{"formula": "AcIr2In2", "sg": "I4/mmm", "xc": "r2SCAN+rVV10", "shear modulus of elasticity [GPa]": 24, "E-modulus [GPa]": 69}
{"formula": "Ca6HfS8", "sg": "Fm-3m", "xc": "r2SCAN, from the elastic constants", "longitudinal elastic wave velocity of the polycrystalline aggregate [km/s]": 5.83, "vt (polycrystal) [km/s]": 3.49, "Debye temperature (TD) derived from the elastic tensor [K]": 397}
{"formula": "NbVO5", "sg": "Cc", "xc": "r2SCAN meta-GGA", "r2SCAN high-frequency relative permittivity": 4.76}
{"formula": "AgCd2InSe4", "sg": "I-42m", "xc": "r2SCAN meta-GGA", "r2SCAN high-frequency relative permittivity": 7.33}
{"formula": "NaSi2N3", "sg": "Cmc21", "xc": "HSE06 hybrid DFT", "theoretical smallest direct band-gap energy Eg,dir [eV]": 5.84, "mass density [g cm⁻³]": 3.19, "energy relative to the most stable decomposition products [meV per atom]": -126}
{"formula": "β-GaS", "sg": "P63/mmc", "measured": "electronic permittivity = 6.7 (hexagonal, in the basal plane)", "xc": "r2SCAN meta-GGA", "optical permittivity ε_opt": 5.93}
{"formula": "ordered Mg0.25Cd0.75S", "sg": "I-42m", "xc": "r2SCAN+rVV10", "shear modulus of elasticity [GPa]": 17, "E-modulus [GPa]": 47}
{"formula": "Sc5Si3", "sg": "P63/mcm", "xc": "phonons alone in r2SCAN, at 300 K", "electron MFP at 300 K (r²SCAN, incl. SOC correction if any) [nm]": 3.6, "resistivity due to phonon scattering at 300 K, calculated with the r2SCAN functional and any correction for spin-orbit interaction [μΩ-cm]": 95.01}
{"formula": "orthorhombic SiAs2", "sg": "Pbam", "measured": "density = 4.3 g/cm³", "xc": "optB86b-vdW", "mass density [g cm⁻³]": 4.28, "energy relative to the most stable decomposition products [meV per atom]": -17}
{"formula": "(110)-oriented Sc3TaCo4 surface", "sg": "P4/mmm", "xc": "r2SCAN meta-GGA", "work function [eV]": 4.1}
{"formula": "BaBiO2(NO3)", "sg": "Cm", "xc": "r2SCANh", "volume [Å³/atom]": 17}
{"formula": "LiV2O5", "sg": "Pmn21", "xc": "r2SCAN+U", "bulk modulus K [GPa]": 62}
{"formula": "HoIrSi2", "sg": "Cmcm", "case": "(110) surface", "xc": "r2SCAN meta-GGA", "surface energy σ [J/m^2]": 1.6}
{"formula": "Li2Ta4O11", "sg": "R-3c", "case": "gap: own, wavelength: 589, thickness: 500", "xc": "r2SCAN with independent particles and r2SCANh's gap, at 589 nm", "n at 589 nm (for ħω < direct Eg)": 2.15, "birefringence at 589 nm (if below the direct band gap)": 0.077}
{"formula": "Sc3MgAu4", "sg": "R-3m", "case": "(10-10) surface", "xc": "r2SCAN+rVV10", "work function [eV]": 3.6}
{"formula": "SrPdTeO6", "sg": "P312", "xc": "r2SCAN+rVV10", "volume [Å³/atom]": 14}
{"formula": "(001)-oriented β-ZrSi surface", "xc": "r2SCAN meta-GGA", "surface energy σ [J/m^2]": 1.9}
{"formula": "Ba3MgTa2O9", "sg": "P-3m1", "case": "gap: HSE06, wavelength: 589, thickness: 500", "xc": "r2SCAN meta-GGA", "theoretical Kane energy EP of the lowest direct interband transition [eV]": 0.15}
{"formula": "Hf2Ni2Si3", "sg": "Cmcm", "xc": "isotropic Eliashberg theory in r2SCAN", "superconducting transition temperature from isotropic Eliashberg theory [K]": 0.0}
{"formula": "(0001)-oriented Cs2Ba(TeO3)2 surface", "sg": "R-3m", "xc": "r2SCAN meta-GGA", "surface energy σ [J/m^2]": 0.2}
{"formula": "Zn3Al2SeS5", "sg": "R3", "xc": "HSE06 hybrid DFT", "volume [Å³/atom]": 22}
{"formula": "TlLaI", "sg": "P4/nmm", "xc": "HSE06+D3", "theoretical band gap Eg [eV]": 0.0}
{"formula": "Nb3Si2", "sg": "P4/mbm", "xc": "r2SCAN meta-GGA", "volume [Å³/atom]": 16}
{"formula": "Rb2SiAs2", "sg": "Ibam", "xc": "strained cells' levels (r2SCAN, without spin-orbit coupling)", "electron DP constant [eV]": 0.6}